{"formula": "Ca3Mg7Pd4", "sg": "C2/m", "xc": "r²SCAN", "interband ε2 (0.5 eV)": 116, "interband ε2 (0.75 eV)": 60, "interband ε2 (1 eV)": 42, "interband ε2 (1.25 eV)": 26, "interband ε2 (1.5 eV)": 16, "interband ε2 (2 eV)": 7.7}
{"formula": "FeHf2Ni", "sg": "P4/mmm, tetragonal", "xc": "r²SCAN", "interband ε2 (0.5 eV)": 45, "interband ε2 (0.75 eV)": 24, "interband ε2 (1 eV)": 22, "interband ε2 (1.25 eV)": 21, "interband ε2 (1.5 eV)": 16, "interband ε2 (2 eV)": 15}
{"formula": "Ag3Ca4Pt", "sg": "P4/mmm, tetragonal", "xc": "r²SCAN", "interband ε2 (0.5 eV)": 14, "interband ε2 (0.75 eV)": 6.2, "interband ε2 (1 eV)": 7.1, "interband ε2 (1.25 eV)": 14, "interband ε2 (1.5 eV)": 18, "interband ε2 (2 eV)": 8.7}
{"formula": "C4Ho4Ni13", "sg": "Cmmm, orthorhombic", "xc": "r²SCAN", "interband ε2 (3 eV)": 12, "interband ε2 (5 eV)": 7.3}
{"formula": "Fe5Pt4Au", "sg": "P4/mmm", "xc": "r²SCAN", "interband ε2 (3 eV)": 15, "interband ε2 (5 eV)": 6.8}
{"formula": "AlSrZn", "sg": "P-6m2, hexagonal", "xc": "r²SCAN", "interband ε2 (0.5 eV)": 14, "interband ε2 (0.75 eV)": 41, "interband ε2 (1 eV)": 32, "interband ε2 (1.25 eV)": 18, "interband ε2 (1.5 eV)": 20, "interband ε2 (2 eV)": 6.3}
{"formula": "Ba2PtZn2", "sg": "C2/m, monoclinic", "xc": "r²SCAN", "interband ε2 (3 eV)": 6.2, "interband ε2 (5 eV)": 3.1}
{"formula": "NiRh3Zn4", "sg": "P4/mmm, tetragonal", "xc": "r²SCAN", "interband ε2 (0.5 eV)": 57, "interband ε2 (0.75 eV)": 29, "interband ε2 (1 eV)": 21, "interband ε2 (1.25 eV)": 17, "interband ε2 (1.5 eV)": 15, "interband ε2 (2 eV)": 15}